Compound & Case & Functional & Remark & Result \\
\hline
a shorted capacitor of polar (Pca21) Hf0.5Zr0.5O2 (001) between Ti-ended TiN(111) electrodes & 8 cation planes thick, ordered alloy, rock-salt TiN strained to fit the film, abrupt single-domain model, polarization counted from cubic fluorite, with Ru in place of the metal of the electrode's first plane at its top interface, polarized toward the top interface, planes counted from the interface that the polarization points away from & r²SCAN+rVV10 & not checked against measurements & out-of-plane polar cation-anion offset in cation plane 2 0.34 Å; out-of-plane polar cation-anion offset in cation plane 3 0.35 Å; out-of-plane polar cation-anion offset in cation plane 4 0.35 Å; out-of-plane polar cation-anion offset in cation plane 5 0.36 Å; out-of-plane polar cation-anion offset in cation plane 6 0.37 Å; out-of-plane polar cation-anion offset in cation plane 7 0.38 Å \\
a shorted capacitor of polar (Pca21) HfO2 (001) between W(110) electrodes & 8 cation planes thick, bcc W strained to fit the film, abrupt single-domain model, polarization counted from cubic fluorite, with 1/2 N added for each outermost cation at its top interface, polarized away from the top interface, planes counted from the interface that the polarization points away from & r²SCAN+rVV10 & not checked against measurements & out-of-plane polar cation-anion offset in cation plane 2 0.28 Å; out-of-plane polar cation-anion offset in cation plane 3 0.30 Å; out-of-plane polar cation-anion offset in cation plane 4 0.30 Å; out-of-plane polar cation-anion offset in cation plane 5 0.30 Å; out-of-plane polar cation-anion offset in cation plane 6 0.31 Å; out-of-plane polar cation-anion offset in cation plane 7 0.31 Å \\
polar o-phase (Pca21) Hf$_{0.5}$Zr$_{0.5}$O$_{2}$ (111) layer between two grounded Ir (111) contacts & 6 cation planes thick, ordered alloy, fcc Ir strained to fit the film, abrupt single-domain model, polarization counted from cubic fluorite, with 1/2 O removed and 1/2 N added for each outermost cation at its top interface, polarized away from the top interface, planes counted from the interface that the polarization points away from & r²SCAN+rVV10 & not checked against measurements & out-of-plane polar cation-anion offset in cation plane 2 0.17 Å; out-of-plane polar cation-anion offset in cation plane 3 0.18 Å; out-of-plane polar cation-anion offset in cation plane 4 0.18 Å; out-of-plane polar cation-anion offset in cation plane 5 0.18 Å; out-of-plane polar cation-anion offset in cation plane 6 0.24 Å \\